hexagonal Zn7Al [P-6m2, No. 187]
functional: PET-MAD-S 1.6 (machine-learned potential)
V/N: 15 Å³/atom

YAu2Si2 [I4/mmm], on the lattice of YCu2Si2
functional: r2SCAN
frequency of the lowest Γ-point optical mode (negative values denote imaginary frequencies): 78.65 cm^-1

orthorhombic Nb5Pb [Cmmm, No. 65]
functional: HSE06
frequency of the lowest Γ-point optical mode (negative values denote imaginary frequencies): 88.23 cm^-1

Heusler Fe2MnGa
functional: HSE12s
remark: not the ground state
total magnetic moment per atom: 2.7 Bohr magnetons per atom

ZrOHI [R-3m], at 8 GPa
functional: r2SCAN+D3(BJ)
lattice parameter a: 3.557 angstrom
lattice constant c: 31.34 angstrom
ρ: 6.823 g/cm³
mean nearest-neighbour (NN) spacing: 2.280 angstrom
distance from hydrogen to the closest atom in its first coordination shell: 2.072 angstrom
maximum first-shell bond length around hydrogen: 2.303 angstrom

tetragonal Mg2AgInS4 [I-42m, No. 121]
functional: MACE-MPA-0 (machine-learned potential)
formation energy per atom: -0.9 eV per atom

orthorhombic MgHg2Se2Te [Imm2, No. 44]
functional: PBEsol
frequency of the lowest Γ-point optical mode (negative values denote imaginary frequencies): 23.24 cm^-1

tetragonal CsKLi2Se2 [P4mm, No. 99]
functional: LDA
calculated minimum direct band gap: 2.382 eV